| Crystal | Space group | Functional | Result |
|---|---|---|---|
| intermetallic Ca5Ag2Cd | #140 | r2SCAN | mean atomic volume 30.4 A^3/atom |
| intermetallic Zr5Ga4 | #193 | r2SCAN | mass density 6.99 g/cm^3; ΔE vs. competing phases 51 meV atom⁻¹; atomization energy per atom 5.04 eV per atom; density of states at the Fermi level 0.95 per eV per atom |
| ZrICl4 | #15 | optB86b-vdW | net magnetic moment μ 0.00 μ_B/atom |
| Cs2AgNbS4 | Fddd | r2SCAN+rVV10 | computed VBM–CBM gap 2.50 eV |